Compound  Case  Method  Remark  Theoretical first moment of the majority-spin Ta d-derived in-gap band, measured from the VBM [eV]  Theoretical bottom of the majority-spin tantalum d band inside the band gap above the valence-band edge [eV]  Theoretical highest energy of the majority-spin Ta d-like gap state above the top of the valence band [eV]  Filling of the majority-spin Ta d level in the gap [%]  Share on Ta of the majority-spin Ta d level in the gap [%]
rutile GeO2:Ta (P42/mnm) with Ta_Ge on 6.25% of Ge sites, 2.2×10²¹ cm⁻³  periodically doped with neutral impurities, r2SCAN cell parameters from before doping, excluding SOC  TASK on r²SCAN geometries  not checked against measurements  3.43  3.32  3.51  100  77